First-principles data

AlH(CH₃) on Al-terminated Al₃Ta(110) with 7.2 Br atoms per nm² preadsorbed, cell cross-section 1.4 nm^2
functional: rev-vdW-DF2
remark: the surface itself rearranges; an adsorbed state may be short-lived; the layer has a lower arrangement that the search missed; may include a further rebuilding of the surface
shortest bond from adsorbate H to surface Ta: 1.96 Å
Al-C bond length within the adsorbate: 1.95 Å
C-H bond length within the adsorbate: 1.10 Å
Al-H bond length within the adsorbate: 1.78 Å